Computed values

We ran HSE06 on r²SCAN+rVV10 geometries on a slab model of the orthorhombic Pca21 ZrO2 (100) surface (free-standing, 2 cation layers) (polar axis c, with 2 × (O replaced by 2 F) on each face per 26 Å² cell) (remark: this method missed its lab check; the k-mesh can miss a band edge) and found that its IP (bulk VBM, average of both sides) is 10.50 eV.
We ran PBEsol (partly with r²SCAN force constants) + T-matrix and Boltzmann transport on the point defect Y_Zn in ZnO (charge +1, no free-carrier scattering, 1e20 defects/cm³, averaged over directions) (remark: the same calculation in r2SCAN missed its lab check on dopants that give free carriers) and found that its lattice thermal conductivity at 300 K with defect scattering from the mass difference only is 44.5 W/m·K.
When SiFI2 adsorbed on the Si-terminated (112) surface of tetragonal WSi2 is calculated with rev-vdW-DF2 (remark: the surface itself rearranges; some starts fell apart, so it may be short-lived), the q_Bader(ads) is -0.35 e, the ΔWF on adsorption, 1.24 nm² per adsorbate is -0.16 eV and the upper end of the adsorbate's harmonic vibrational spectrum is 793 1/cm.
We ran r²SCAN on the symmetric (101)[010] tilt GB in CuAl2 (θ phase) decorated with H interstitials (1.08 solute atoms per nm²) (remark: not checked against measurements; a lower structure of the clean boundary exists) and found that its minimum E_seg with respect to an equivalent bulk CuAl2 site (negative if bound) is -0.14 eV.
When the gas-phase ligand exchange MoO2F2 + AlI3 → MoO2FI + AlFI2 is calculated with CCSD(T)//ωB97X-D3(BJ) (remark: not checked against measurements), the molar reaction enthalpy ΔrH at T = 298 K is -45.1 kJ mol⁻¹.
We ran RPBE-D3//r²SCAN+rVV10 on AlMe2Cl adsorbed on a free monolayer of MoS2, with one top S in 16 missing (coverage 0.72 per nm², intact) (remark: not checked against measurements; counts from the monomer, though the vapour can be largely dimers) and found that its adsorption energy (negative if bound) is -0.75 eV.
When a free-standing (110) film of 3 cation layers cut from rutile (P42/mnm) TiO2 (bare) is calculated with r²SCAN+rVV10 (remark: not checked against measurements), the E_surf (mean of both faces) is 1.17 J/m² and the absolute difference in E_vac between the top and bottom surfaces is 0.00 eV.
We ran LAK ΔSCF on r²SCAN geometries on an In atom (neighbours O at 2.05, 2.09, 2.16, 2.22 and 2.23 Å; nearest metal In at 3.29 Å; 1.92 Å from the defect) at an O vacancy (charge +2; the missing O was bonded to 3 In; nearest metals In at 1.9 Å, In at 2.3 Å, In at 2.4 Å, In at 3.1 Å and Ga at 3.2 Å) in amorphous ternary oxide containing indium and gallium in a mole ratio of 1 to 1 (remark: not checked against measurements; a learned potential made the glass; without the cell's charged background, about 0.2 eV higher per unit of positive charge) and found that its In 3d core-level binding energy shift relative to the In average in the defect-free film is 0.18 eV.